Simulation summary

With r2SCAN on HSE06 geometries, we obtain for a complex of a Si substitutional on La and a H interstitial defect in hexagonal La2O3 (P-3m1, no. 164) (charge +1, spin 1/2, about C1 symmetry, nucleus: La with 7 O at 2.34 to 2.75 Å, 6.74 Å from the atom with the most spin) (remark: hardly checked against measurements for such a metal; this charge is never the stable one; probably depends on the cell's size; the orbital term is left out, and may be large; the isotropic part lacks core polarization) an isotropic hyperfine constant a_iso of ¹³⁹La of 22.6 MHz and an axial component T of the ¹³⁹La A-tensor (A∥ = a_iso + 2T) of -0.39 MHz.